{"formula": "La2GeBrCl", "sg": "P3m1", "xc": "r2SCAN+rVV10 shifted to the HSE06 gap", "calculated blueshift of the absorption onset from the bandgap [eV]": 0.17, "absorption threshold for vertical transitions at α = 10 μm⁻¹ [eV]": 1.03, "linear absorption coefficient (direct transitions, 589 nm) [per μm]": 24, "ideal PCE at 0.5 μm absorber thickness (direct transitions only) [%]": 20.9}
{"formula": "CrK4S4", "sg": "P42/nmc", "xc": "HSE06 hybrid DFT", "calculated smallest direct band-gap energy Eg,dir [eV]": 2.37}
{"formula": "C6H13Cl2NO", "sg": "P-1", "xc": "r2SCAN+rVV10", "a-axis hole mass mh,a [m₀]": 1.1, "hole effective mass mh* at 7° from [001] [m₀]": 13}
{"formula": "RhRb2S2", "sg": "Immm", "xc": "r2SCAN+rVV10", "net magnetic moment μ [Bohr magnetons per atom]": 0.00}